[r2SCAN+rVV10] BaFe2Se3 (space group Pmc21): average net Bader charge per Ba atom = 1.52 e, average net Bader charge per Fe atom = 0.75 e, average net Bader charge per Se atom = -1.01 e
[r2SCAN] AlTi6P2 (space group P-62m, no. 189): average net Bader charge per Ti atom = 0.97 e, average net Bader charge per Al atom = -1.73 e, average net Bader charge per P atom = -2.04 e
[r2SCAN] Nb6Ta5Hf (space group Immm, no. 71): average net Bader charge per Hf atom = 0.83 e, average net Bader charge per Ta atom = -0.18 e, average net Bader charge per Nb atom = 0.01 e
[r2SCAN] Ba5LaO6 (space group C2/m): average net Bader charge per Ba atom = 1.37 e, average net Bader charge per La atom = 1.98 e, average net Bader charge per O atom = -1.48 e
[r2SCAN+rVV10] GeOSe (space group P2_1/c, no. 14): average net Bader charge per Ge atom = 1.80 e, average net Bader charge per O atom = -1.26 e, average net Bader charge per Se atom = -0.54 e
[r2SCAN] CuScP2 (space group P4/nmm, no. 129): average net Bader charge per Sc atom = 1.65 e, average net Bader charge per Cu atom = 0.19 e, average net Bader charge per P atom = -0.92 e
[r2SCAN] orthorhombic AlPdTb: average net Bader charge per Tb atom = 1.49 e, average net Bader charge per Pd atom = -2.41 e, average net Bader charge per Al atom = 0.92 e
[r2SCAN] Mn8La21C12Sb7 (space group Fm-3m, no. 225): average net Bader charge per La atom = 1.45 e, average net Bader charge per Mn atom = 0.45 e, average net Bader charge per C atom = -1.77 e, average net Bader charge per Sb atom = -1.83 e